{"compound": "sinoite (Si₂N₂O)", "system": "(N_{O} + O_{N}) complex, charge -1, spin 1/2, about C1 symmetry, nucleus: Si with 1 O at 1.61 Å and 2 N at 1.75 Å, with the most spin", "method": "DD-PBE0 on HSE06 geometries", "remark": "this charge is never the stable one; the isotropic part lacks core polarization", "²⁹Si Fermi contact term [MHz]": -962, "²⁹Si dipolar hyperfine coupling T (A∥ = a_iso + 2T) [MHz]": -60.7}
{"compound": "4H-SiC", "system": "Ag_{Si}, 4H polytype, charge 0, spin 3/2, on the hexagonal site of Si, about C3v symmetry, nucleus: Si with 4 C at 1.84 to 1.89 Å, 3.11 Å from the atom with the most spin, mean of 6 alike", "method": "DD-PBE0 on HSE06 geometries", "remark": "the isotropic part lacks core polarization", "²⁹Si Fermi contact term [MHz]": 5.13, "²⁹Si dipolar hyperfine coupling T (A∥ = a_iso + 2T) [MHz]": -0.29}
{"compound": "diamond cubic Si", "space_group": "Fd-3m", "system": "Se on Si's site next to interstitial O, charge +1, spin 1/2, about Cs symmetry, nucleus: Si with 3 Si at 2.33 to 2.35 Å and 1 Se at 2.59 Å, with the most spin, mean of 2 alike", "method": "HSE06", "remark": "probably depends on the cell's size; the isotropic part lacks core polarization", "²⁹Si Fermi contact term [MHz]": -52.7, "²⁹Si dipolar hyperfine coupling T (A∥ = a_iso + 2T) [MHz]": -17.8}
{"compound": "zircon-type HfSiO₄", "system": "Y_{Hf}, charge 0, spin 1/2, about C1 symmetry, nucleus: Si with 4 O at 1.61 to 1.66 Å, 2.91 Å from the atom with the most spin", "method": "HSE06", "remark": "the defect's images may have set the spin's place; the isotropic part lacks core polarization", "²⁹Si Fermi contact term [MHz]": 12.8, "²⁹Si dipolar hyperfine coupling T (A∥ = a_iso + 2T) [MHz]": -0.55}
{"compound": "β-Si₃N₄", "space_group": "P6₃/m", "system": "(B_{Si} + Ge_{Si}) complex, charge 0, spin 1/2, about Cs symmetry, nucleus: Si with 4 N at 1.72 to 1.74 Å, 3.5 Å from the atom with the most spin, mean of 2 alike", "method": "r2SCAN on HSE06 geometries", "remark": "the isotropic part lacks core polarization", "²⁹Si Fermi contact term [MHz]": 4.32, "²⁹Si dipolar hyperfine coupling T (A∥ = a_iso + 2T) [MHz]": -0.40}